Simulation summary

According to SG4, the (11-20) surface of CaPtAs (P-6m2) (4.2 Å film) has a WF of 3.53 eV.